First-principles data

crystal; symmetry; functional; aggregate compressional wave velocity VP [km s⁻¹]; polycrystalline transverse sound velocity [km s⁻¹]; elastic Debye temperature θD [K]
BaCaMg6La4; I4/mmm; hybrid DFT (HSE06); 3.798; 2.232; 229.1